Computed values

Compound; Space group; Theory; Calculated band gap Eg [eV]
SnSi₂Ge₃; I4̄m2, No. 119; GW (G0W0@PBEsol); 0.62